Computed values

| formula | functional | remark | result |
|---|---|---|---|
| Si hop via Si1+–O–Si4+ at the (110) Si/SiO<sub>2</sub> interface (model A, strain ε = -0.1%, across 8, θ_Si–O–Si = 135°) | HSE | - | E<sub>form</sub> vs. the atom in crystalline Si 2.75 eV; site energy difference (final site minus initial site) 1.34 eV; migration barrier 1.94 eV |
| a Σ3(112) grain boundary in Mo with O in hole 1 and S for its roomy atom, in a 3-fold cell | LDA (SIESTA, unrelaxed, basis: double-ζ polarised) | - | specific grain boundary resistance 0.9142 fΩ m² |
| vacancy-containing (20-21) GB in Ru (tight site vacant) | PET-MAD (a learned potential) | - | segregation energy per point defect 0.258 eV; grain boundary energy (GBE) 2.50 J/m^2; excess volume V<sub>ex</sub> 0.455 Å |
| Σ3 (110) twist grain boundary in Mo with S at interstitial site 1 and C at interstitial site 2 | r²SCAN (CP2K, on a learned potential's structure) | - | specific grain boundary resistance 1.305 fΩ m² |
| O-covered Ir–Pd–Ir(111) surface under a strain of +6% | PET-MAD (a learned potential) | - | adsorption energy of oxygen at a coverage of 1/4 ML -4.09 eV; energy of adsorption of additional oxygen from 1/4 up to 1/2 monolayer coverage -2.86 eV; E<sub>ads</sub>(O) from 1/2 to 1 ML -1.95 eV; ω<sub>⊥</sub> of adsorbed O at θ = 1/4 ML 368 cm^-1 |
| oxygen on a monolayer of V on Rh(111) at +1.5% strain | r²SCAN (our DFT code) | - | adsorption energy of oxygen at a coverage of 1/4 ML -6.20 eV; energy of adsorption of additional oxygen from 1/4 up to 1/2 monolayer coverage -5.27 eV; E<sub>ads</sub>(O) from 1/2 to 1 ML -4.21 eV; ω<sub>⊥</sub> of adsorbed O at θ = 1/4 ML 527 cm^-1 |
| single Pb diffusion step at +4.2% strain across the O–Sn–O unit, with Sn in place of Si(IV), at the SiO<sub>2</sub>-on-Si(001) boundary (structural model A, around site 1, 118° and 132° Si–O–Si bridges) | HSE06 (VASP, on a learned potential's structure) | - | E<sub>form</sub> vs. the atom in crystalline Si -0.773 eV; site energy difference (final site minus initial site) 0.839 eV |
| In for Si in plane 3 (site 1, with 4 Si as neighbours) at a contact of amorphous Ti0.50Si0.50 on Si, sample 3 | a tunnelling model on r²SCAN (VASP, relaxed, spin orbit: False) | - | log10 of the specific contact resistivity in Ω·cm² -8.86 |
| B_Ge substitutional defect with 1 Ti, 2 Ge and 1 Si nearest neighbors at site 3 in plane 1 of Si<sub>0.5</sub>Ge<sub>0.5</sub>/a-Ti<sub>0.33</sub>(Si,Ge)0.67 interface sample 2 | r²SCAN (our DFT code, unrelaxed) | - | energy of segregation from the bulk 0.512 eV; ΔΦ<sub>Bn</sub> 0.213 eV |
| B hopping along Si³⁺-Si³⁺-O at a Si(001)/SiO2 interface, model B (entry 68: Si-Si 2.26 Å, Si-O-Si 167°) with charge +1 | HSE06 (VASP, on a learned potential's structure, smearing ev: 0.1) | - | site energy difference (final site minus initial site) -2.37 eV; migration barrier 1.42 eV |
| Σ5(310) grain boundary in Mo with S for its roomy atom and its tight atom taken out, in a 2-fold cell | r²SCAN (our DFT code, on a learned potential's structure) | - | specific grain boundary resistance 1.037 fΩ m² |
| +0.8%-strained iridium (111) surface with adsorbed O atoms | HSE06 (our DFT code) | - | adsorption energy of oxygen at a coverage of 1/4 ML -1.24 eV; energy of adsorption of additional oxygen from 1/4 up to 1/2 monolayer coverage -1.27 eV; E<sub>ads</sub>(O) from 1/2 to 1 ML -0.512 eV; work function shift at 1/4 ML coverage 0.60 eV |
| phosphorus dopant replacing silicon at site 3 of atomic plane 3 (coordinated by 4 Si) at the interface between silicon and amorphous Co<sub>0.50</sub>Si<sub>0.50</sub>, sample 2 | a tunnelling model on r²SCAN (our DFT code, on VASP's structure) | - | log10 of the specific contact resistivity in Ω·cm² -9.37 |
| tellurium diffusion via O-Si⁴⁺-O around site 105 (Si-O-Si bond angles of 144° and 167°) in +1.0%-strained amorphous SiO<sub>2</sub> in the presence of an O vacancy | PET-MAD (a learned potential) | - | E<sub>form</sub> vs. the atom in crystalline Si 2.35 eV; site energy difference (final site minus initial site) -0.844 eV |
| Σ9(114) coincidence-site-lattice boundary in copper hosting carbon in interstitial cavity no. 1 | PET-MAD (a learned potential) | - | segregation energy per point defect -0.104 eV; grain boundary energy (GBE) 0.624 J/m^2; excess volume V<sub>ex</sub> 0.440 Å |
| atomic oxygen on the Re(0001) surface following a 1000 L O<sub>2</sub> exposure at 350 K | kinetic Monte Carlo on the mean of r²SCAN and BEEF-vdW | a saddle wasn't confirmed | θ<sub>O</sub> 0.76 ML |
| a Σ5(310) grain boundary in Cu with Si for its tight atom | r²SCAN | - | segregation energy per point defect -0.227 eV; grain boundary energy (GBE) 0.788 J/m^2; excess volume V<sub>ex</sub> 0.829 Å; specific grain boundary resistance 0.4259 fΩ m² |
| boron dopant replacing silicon at site 2 of atomic plane 3 (coordinated by 4 Si) at the interface between silicon and amorphous Ti<sub>0.50</sub>Si<sub>0.50</sub>, sample 26 | a tunnelling model on HSE06 + SOC | - | log10 of the specific contact resistivity in Ω·cm² -8.69 |
| As migration along the O–Si⁴⁺–O path at a thick Si(001)/SiO<sub>2</sub> interface under +4.0% strain (model F, around site 5, Si–O–Si angles 127° and 133°) | PET-MAD (a learned potential) | - | E<sub>form</sub> vs. the atom in crystalline Si 3.96 eV; site energy difference (final site minus initial site) 0.368 eV |
| Σ3 coincidence site lattice (CSL) boundary on the (111) plane of Co | r²SCAN (our DFT code, on a learned potential's structure) | - | specific grain boundary resistance 0.224 fΩ m² |
| +0.5%-strained aluminum (111) surface with adsorbed O atoms | BEEF-vdW (VASP, free layers: 2, k points: 12, layers: 7) | - | adsorption energy of oxygen at a coverage of 1/4 ML -4.26 eV; energy of adsorption of additional oxygen from 1/4 up to 1/2 monolayer coverage -4.71 eV; E<sub>ads</sub>(O) from 1/2 to 1 ML -4.97 eV; work function shift at 1/4 ML coverage 0.02 eV; ω<sub>⊥</sub> of adsorbed O at θ = 1/4 ML 371 cm^-1 |
| gallium interstitial at site 2 (1 Ti and 5 Si neighbours) in an amorphous Ti<sub>0.50</sub>Si<sub>0.50</sub> contact layer on silicon (sample 4) | a tunnelling model on r²SCAN (VASP, relaxed) | - | log10 of the specific contact resistivity in Ω·cm² -8.36 |
| Si/amorphous Ti<sub>0.50</sub>Si<sub>0.50</sub> interface (sample 14) with As in place of Si at site 3 of layer 1 (neighboring atoms: 4 Ti and 2 Si) | r²SCAN (VASP, unrelaxed) | - | energy of segregation from the bulk -0.842 eV; ΔΦ<sub>Bn</sub> -0.0504 eV |
| (10-14) grain boundary in Ru with O in hole 1 and its roomy atom taken out and O for its tight atom | PET-MAD (a learned potential) | - | segregation energy per point defect -1.34 eV; grain boundary energy (GBE) 0.527 J/m^2; excess volume V<sub>ex</sub> 1.03 Å |